Simulation summary

C1 Ir1 (space group P6₃/mmc, hexagonal), cell parameters taken from IrB; rMS-RPBEl; mean density of states in a window of roughly ±0.2 eV centred on EF 0.760 states/eV per atom
As1 Cd1 S1 Sc1 (space group R3m, rhombohedral); PET-MAD-S 1.6 (machine-learned potential) (remark: without LO-TO splitting); highest Γ-point phonon frequency 340 cm^-1
Hf1 N2 Zn1 (space group R3̄m, rhombohedral); PET-OMat-S (machine-learned potential) (remark: without LO-TO splitting); highest Γ-point phonon frequency 787 cm^-1
Au1 Bi3 Co1 (space group P2₁/m, monoclinic), +2% equibiaxial strain in (001); r2SCAN; calculated VBM–CBM gap 0.00 eV
ordered In₀.₅Al₀.₅Sb (space group R3m, rhombohedral), +0.75% equibiaxial strain in (0001); HSE06; calculated min. direct gap 1.019 eV
InAl4Sb4P (space group Cm); PBEsol; compression modulus 56 GPa
Y4Au3Zn (space group P4/mmm); LDA; mean density of states in a window of roughly ±0.2 eV centred on EF 0.652 states/eV per atom
Nb2Mn3Si (space group R-3m); LDA; net magnetic moment μ 0.43 μB/atom